With DFT-r2SCAN, we obtain for B1 NaBr a calculated smallest direct gap of 5.027 eV. Measurements on NaBr (Fm-3m) find a band gap of 7.5 eV (NaCl structure, approximate value).